When sodium hexafluoroindate (Fm-3m, no. 225) (at 5 GPa) is calculated with MACE-MPA-0+D3(BJ) (machine-learned potential), the atomic volume is 14.1 Å^3/atom.
When the beryllium germanide Be<sub>2</sub>Ge (Fm-3m, no. 225) (+1.5% biaxial strain in the (110) plane) is calculated with MACE-MPA-0 (machine-learned potential), the atomic volume is 12.9 Å^3/atom.
We ran PET-OMat-S (machine-learned potential) on the rubidium potassium lutetium sulfide RbKLu<sub>2</sub>S<sub>4</sub> (C2/m, no. 12) and found that its atomic volume is 25.8 Å^3/atom.
We ran DFT (PBEsol) on the Ni-Au-In compound NiAu<sub>2</sub>In<sub>3</sub> (P3m1, no. 156) and found that its atomic volume is 20.2 Å^3/atom.
We ran PET-OMAD-S (machine-learned potential) on niobium phosphide (Fm-3m, no. 225) and found that its atomic volume is 15.9 Å^3/atom.
We ran rev-vdW-DF2 on the copper tin oxide CuSnO<sub>2</sub> (P4mm, no. 99) (-1.5% biaxial strain in the (001) plane) and found that its atomic volume is 15.9 Å^3/atom.
When the yttrium scandium nitride YScN<sub>2</sub> (P3m1, no. 156) is calculated with MACE-MPA-0 (machine-learned potential), the atomic volume is 13.2 Å^3/atom.
When Al<sub>3</sub>Ga<sub>2</sub>N<sub>3</sub>Sb<sub>2</sub> (R3m, no. 160) is calculated with SevenNet-l3i5 (machine-learned potential), the atomic volume is 17.0 Å^3/atom.